Calculations on Na2BiInSe4 (P2/m) with r2SCAN+rVV10 shifted to the HSE06 gap yield a refractive index at long wavelengths of 2.89, an electronic permittivity of 8.37, a refractive index at 589 nm of 3.36, a birefringence at long wavelengths of 0.249, a birefringence at 589 nm of 0.477 and an onset of direct absorption at 1 per μm of 2.24 eV.

With r2SCAN shifted to the HSE06 gap, we obtain for AsO6RbSe (P312) a refractive index at long wavelengths of 1.75, an electronic permittivity of 3.05, a refractive index at 589 nm of 1.77, a birefringence at long wavelengths of 0.074, a birefringence at 589 nm of 0.082 and a Abbe number of 45.

With r2SCAN+rVV10 shifted to the HSE06 gap, we obtain for Cl3La3N2 (Cmcm) a refractive index at long wavelengths of 2.22, an electronic permittivity of 4.93, a refractive index at 589 nm of 2.31, a birefringence at long wavelengths of 0.132, a birefringence at 589 nm of 0.159 and an onset of direct absorption at 1 per μm of 2.85 eV.

With r2SCAN+rVV10 shifted to the HSE06 gap, we obtain for AsHNaRb (P3m1) a refractive index at long wavelengths of 2.16, an electronic permittivity of 4.68, a refractive index at 589 nm of 2.48, a birefringence at long wavelengths of 0.105, a birefringence at 589 nm of 0.316 and an onset of direct absorption at 1 per μm of 1.83 eV.

With r2SCAN+U+rVV10 shifted to the HSE06 gap, we obtain for Cl6CrHgK (P-31c) a refractive index at long wavelengths of 1.83, an electronic permittivity of 3.33, a refractive index at 589 nm of 1.87, a birefringence at long wavelengths of 0.058, a birefringence at 589 nm of 0.068 and a Abbe number of 23.

Calculations on Cl4F2K2V (C2/m) with r2SCAN+U shifted to the HSE06 gap yield a refractive index at long wavelengths of 1.76, an electronic permittivity of 3.11, a refractive index at 589 nm of 1.82, a birefringence at long wavelengths of 0.100, a birefringence at 589 nm of 0.123 and a Abbe number of 16.

With r2SCAN shifted to the HSE06 gap, we obtain for CdK4O8Pd3 (C2/m) a refractive index at long wavelengths of 2.37, an electronic permittivity of 5.62, a refractive index at 589 nm of 2.61, a birefringence at long wavelengths of 0.472, a birefringence at 589 nm of 0.769 and an onset of direct absorption at 1 per μm of 2.43 eV.

With r2SCAN shifted to the HSE06 gap, we obtain for Na2O9Ti4 (C2/m) a refractive index at long wavelengths of 2.03, an electronic permittivity of 4.11, a refractive index at 589 nm of 2.08, a birefringence at long wavelengths of 0.081, a birefringence at 589 nm of 0.084 and a Abbe number of 26.

With r2SCAN+rVV10 shifted to the HSE06 gap, we obtain for ordered Cs1.5Li0.5MgBr4 (P-3m1) a refractive index at long wavelengths of 1.70, an electronic permittivity of 2.88, a refractive index at 589 nm of 1.72, a birefringence at long wavelengths of 0.018, a birefringence at 589 nm of 0.019 and a Abbe number of 38.

Calculations on AgBiCl6Fr2 (Fm-3m) with r2SCAN+rVV10 shifted to the HSE06 gap yield a refractive index at long wavelengths of 2.00, an electronic permittivity of 3.99, a refractive index at 589 nm of 2.09, a Abbe number of 14, an onset of direct absorption at 1 per μm of 3.84 eV and a computed onset above band gap of 1.06 eV.

With r2SCAN+rVV10 shifted to the HSE06 gap, we obtain for BiBr4La3O4 (Pmm2) a refractive index at long wavelengths of 2.15, an electronic permittivity of 4.62, a refractive index at 589 nm of 2.21, a birefringence at long wavelengths of 0.071, a birefringence at 589 nm of 0.075 and a Abbe number of 27.

With r2SCAN+rVV10 shifted to the HSE06 gap, we obtain for AlGeSe3 (P-31m) a refractive index at long wavelengths of 2.81, an electronic permittivity of 7.92, a refractive index at 589 nm of 3.11, a birefringence at long wavelengths of 0.488, a birefringence at 589 nm of 0.622 and an onset of direct absorption at 1 per μm of 2.54 eV.